Computed values

With r2SCAN on HSE06 geometries, we obtain for an O–Ti defect pair (O(C)–Ti(Si)) in 4H-SiC (P63mc, #186) (polytype: 4H, defect charge: +1, total spin: 1/2, C site: hexagonal, Si site: quasi-cubic, approx. defect point group: Cs) a net spin on all the C atoms of 0.04 electrons, a net spin on all the O atoms of 0.04 electrons, a net spin on all the Si atoms of 0.11 electrons and a net spin on all the Ti atoms of 0.81 electrons.